Simulation summary

## Al3Np (Pm-3m), Zr dopant on a Np site (ZrNp), 1/8 substitution
DFT (PBEsol) results
remark: not the ground state
lattice constant a: 4.193 Å
mean distance from the doped site to its 12 nearest neighbours: 2.943 Å
change in volume per atom: -1.395 %

## As4IrNi3Y2 (P-4m2)
HSE06 hybrid DFT results
density of states within about 0.4 eV of the Fermi level: 0.331 states/eV per atom

## barium nickelate (BaNiO3) (P63mc), Ru dopant on a Ni site (RuNi), 1/6 substitution
r2SCAN meta-GGA results
remark: doubtful
calculated widest gap near the Fermi level: 0.543 eV

## Ag2Au6Ga2Sb (Cm)
PBEsol+D3(BJ) results
calculated band gap: 0.00 eV